Computed values

[perturbation theory (r2SCAN)] GaAl3As4 [P-43m]: electronic contribution to the dielectric constant as entered in AMSET = 8.9
[perturbation theory (r2SCAN)] Hf2IrCuSn2 [I-42d], temperature: 600, bands: hse06, carriers: electrons, doping: 19: electronic contribution to the dielectric constant as entered in AMSET = 19.3
[perturbation theory (r2SCAN)] BaCuScTe3 [Cmcm], temperature: 600, bands: hse06, carriers: holes, doping: 19: electronic contribution to the dielectric constant as entered in AMSET = 9.5
[perturbation theory (r2SCAN)] Li3Zr4Ni4In3Sn [R3m], temperature: 300, bands: hse06, carriers: electrons, doping: 19: electronic contribution to the dielectric constant as entered in AMSET = 22.4
[perturbation theory (r2SCAN)] Cd2SbAs [Pca2_1], temperature: 600, bands: hse06, carriers: electrons, doping: 19: electronic contribution to the dielectric constant as entered in AMSET = 19.4
[perturbation theory (r2SCAN+U)] Hg2Ni3O8 [C2/m], temperature: 900, bands: hse06, carriers: electrons, doping: 19: electronic contribution to the dielectric constant as entered in AMSET = 10.5
[perturbation theory (r2SCAN)] Rb4ZnGa12Sb4P6 [I-43m], temperature: 600, bands: hse06, carriers: electrons, doping: 19: electronic contribution to the dielectric constant as entered in AMSET = 12.8
[perturbation theory (r2SCAN)] CuZnAuSiTe4 [I-4], temperature: 300, bands: hse06, carriers: electrons, doping: 19: electronic contribution to the dielectric constant as entered in AMSET = 12.5